{"formula": "Sr₂NCl", "sg": "R3̄m, No. 166", "xc": "r2SCAN meta-GGA", "m*_DOS (electrons) [m₀]": 1.3, "effective density of states at the conduction band edge at 300 K [per cm³]": 3.7e+19, "E_CB2 − E_CB1 [eV]": 2.01, "effective mass (holes) [m₀]": 12, "hole density-of-states effective mass [m₀]": 22, "hole effective density of states (Nv) at 300 K [per cm³]": 2.6e+21}
{"formula": "MgV₂Co₃Sb₃", "sg": "Cc, No. 9", "xc": "r2SCAN meta-GGA", "m*_DOS (electrons) [m₀]": 3.0, "effective density of states at the conduction band edge at 300 K [per cm³]": 1.3e+20, "E_CB2 − E_CB1 [eV]": 0.10, "effective mass (holes) [m₀]": 3.6, "hole density-of-states effective mass [m₀]": 6.6, "hole effective density of states (Nv) at 300 K [per cm³]": 4.3e+20}
{"formula": "C₁₀H₁₄O₃Se", "sg": "P1̄, No. 2", "xc": "r²SCAN+rVV10", "m*_DOS (electrons) [m₀]": 12, "effective density of states at the conduction band edge at 300 K [per cm³]": 1e+21, "E_CB2 − E_CB1 [eV]": 0.03, "effective mass (holes) [m₀]": 8.2, "hole density-of-states effective mass [m₀]": 9.6, "hole effective density of states (Nv) at 300 K [per cm³]": 7.4e+20}
{"formula": "anglesite (PbSO₄)", "sg": "Pnma, No. 62", "xc": "r2SCAN meta-GGA", "m*_DOS (electrons) [m₀]": 1.4, "effective density of states at the conduction band edge at 300 K [per cm³]": 4.4e+19, "E_CB2 − E_CB1 [eV]": 0.00, "effective mass (holes) [m₀]": 1.6, "hole density-of-states effective mass [m₀]": 3.0, "hole effective density of states (Nv) at 300 K [per cm³]": 1.3e+20}
{"formula": "ErAlTeO₆", "sg": "P3̄1c, No. 163", "xc": "r2SCAN meta-GGA", "m*_DOS (electrons) [m₀]": 0.56, "effective density of states at the conduction band edge at 300 K [per cm³]": 1e+19, "E_CB2 − E_CB1 [eV]": 0.61, "effective mass (holes) [m₀]": 3.8, "hole density-of-states effective mass [m₀]": 13, "hole effective density of states (Nv) at 300 K [per cm³]": 1.2e+21}
{"formula": "KYMo₂O₈", "sg": "P3̄m1, No. 164", "xc": "r2SCAN meta-GGA", "m*_DOS (electrons) [m₀]": 3.3, "effective density of states at the conduction band edge at 300 K [per cm³]": 1.5e+20, "E_CB2 − E_CB1 [eV]": 0.00, "effective mass (holes) [m₀]": 3.9, "hole density-of-states effective mass [m₀]": 11, "hole effective density of states (Nv) at 300 K [per cm³]": 9.1e+20}
{"formula": "Ca2WMoO6", "sg": "C2/m", "xc": "r²SCAN+U", "m*_DOS (electrons) [m₀]": 0.71, "effective density of states at the conduction band edge at 300 K [per cm³]": 1.5e+19, "energy difference from the first conduction band to the next with the same spin [eV]": 0.14, "energy separation to the opposite-spin conduction band minimum [eV]": 0.68, "effective mass (holes) [m₀]": 2.9, "hole density-of-states effective mass [m₀]": 3.7}
{"formula": "MgSnSiO₅", "sg": "C2/c, No. 15", "xc": "r2SCAN meta-GGA", "m*_DOS (electrons) [m₀]": 0.38, "effective density of states at the conduction band edge at 300 K [per cm³]": 5.9e+18, "E_CB2 − E_CB1 [eV]": 3.08, "effective mass (holes) [m₀]": 2.6, "hole density-of-states effective mass [m₀]": 2.8, "hole effective density of states (Nv) at 300 K [per cm³]": 1.2e+20}
{"formula": "double perovskite Ba₂NiMoO₆", "xc": "r²SCAN+U", "m*_DOS (electrons) [m₀]": 4.5, "effective density of states at the conduction band edge at 300 K [per cm³]": 2.4e+20, "energy difference from the first conduction band to the next with the same spin [eV]": 0.13, "effective mass (holes) [m₀]": 2.6, "hole density-of-states effective mass [m₀]": 7.4, "hole effective density of states (Nv) at 300 K [per cm³]": 5.1e+20}
{"formula": "BaSrSnO₄", "sg": "Cmcm, No. 63", "xc": "r2SCAN meta-GGA", "m*_DOS (electrons) [m₀]": 0.38, "effective density of states at the conduction band edge at 300 K [per cm³]": 5.9e+18, "E_CB2 − E_CB1 [eV]": 1.53, "effective mass (holes) [m₀]": 2.2, "hole density-of-states effective mass [m₀]": 5.0, "hole effective density of states (Nv) at 300 K [per cm³]": 2.8e+20}
{"formula": "RbMnScF₆", "sg": "P312, No. 149", "xc": "r²SCAN+U", "m*_DOS (electrons) [m₀]": 0.43, "effective density of states at the conduction band edge at 300 K [per cm³]": 7e+18, "energy difference from the first conduction band to the next with the same spin [eV]": 0.42, "energy separation to the opposite-spin conduction band minimum [eV]": 0.36, "effective mass (holes) [m₀]": 32, "hole density-of-states effective mass [m₀]": 18}
{"formula": "Ca₂MgSb₂", "sg": "P2₁/c, No. 14", "xc": "r²SCAN+rVV10", "m*_DOS (electrons) [m₀]": 1.2, "effective density of states at the conduction band edge at 300 K [per cm³]": 3.5e+19, "E_CB2 − E_CB1 [eV]": 0.00, "effective mass (holes) [m₀]": 0.37, "hole density-of-states effective mass [m₀]": 0.49, "hole effective density of states (Nv) at 300 K [per cm³]": 8.6e+18}